a regular Sn-Al bond with added F near the interface of amorphous Al2O3 on SnO(001), 0.7 Å into the SnO from interface 1; r2SCAN+rVV10 (remark: one site in one model; the passivant doesn't stay bonded at the defect; not checked against measurements); binding energy (positive if bound) relative to interstitial F 5.5 Å into the SnO (Fermi level at the VBM of SnO): 1.13 eV; binding energy (positive if bound) relative to interstitial F 5.5 Å into the SnO (Fermi level at mid-gap of SnO): 1.13 eV; binding energy (positive if bound) relative to interstitial F 5.5 Å into the SnO (Fermi level at the CBM of SnO): 1.13 eV